ZrGe$_{2}$O$_{6}$ (No. 21)
functional: r2SCAN
effective mass of electrons: 0.76 m_0

BaAl$_{2}$Si$_{2}$ (No. 62)
functional: PBE
first-shell Si bond distance (max.): 2.575 angstrom

In$_{3}$ScO$_{6}$ (No. 146), shear strain of +1.5% between the [1$\bar{1}$00] and [11$\bar{2}$0] directions
functional: PBE
average nearest-neighbor distance ⟨d$_{NN}$⟩: 2.118 angstrom
distance from oxygen to the closest atom in its first coordination shell: 2.079 angstrom
first-shell O bond distance (max.): 2.304 angstrom

GaSe (No. 140), uniaxial [110] strain of +1.2%
functional: TASK
theoretical band gap E$_{g}$: 0.64 eV
measured: unstrained GaSe (phase not stated): band gap = 2.0 eV (approximate value)

WN (No. 194)
functional: r²SCAN+rVV10
DOS near E$_{F}$ (about ±0.2 eV): 0.375 states/eV per atom
average Fermi velocity: 8.443 10⁵ m/s

hexagonal Gd$_{2}$O$_{3}$ (No. 164), (0001) in-plane biaxial strain of +2%, no out-of-plane cell relaxation
functional: HSE06
total magnetic moment per atom: 2.80 Bohr magnetons per atom

MgSnO$_{2}$ (No. 25)
functional: rev-vdW-DF2
formation energy: -1.94 eV per atom

MnNiZn2Te4 (Pmm2), -1% biaxial strain in the (001) plane
functional: PBE
remark: doubtful
unit-cell edge length a: 4.274 angstrom
unit cell dimension b: 8.500 angstrom
unit-cell parameter c: 6.194 angstrom
mass per unit volume: 5.570 g/cm3
average nearest-neighbor distance ⟨d$_{NN}$⟩: 2.596 angstrom
distance from zinc to the closest atom in its first coordination shell: 2.657 angstrom